r2SCAN+SOC gives the point defect Pt_{Cu} in Nb4CuSi (No. 124) (1 in 4) a ΔE_sub of -1.5 eV.
r²SCAN gives Rh substituting for Co in CoSn2 (I4/mcm) (1 in 8) a ΔE_sub of -1.4 eV.